Computed values

| compound | symmetry | case | method | donor level below the CBM [eV] | defect acceptor level above the valence band edge [eV] | trap depth of the deepest defect level, relative to the nearest band edge [eV] |
|---|---|---|---|---|---|---|
| AcKSiSe4 | P2_1, #4 | hydrogen interstitial defect (H_i) | r2SCAN+rVV10, against HSE06's band edges | 1.55 | 1.53 | 1.53 |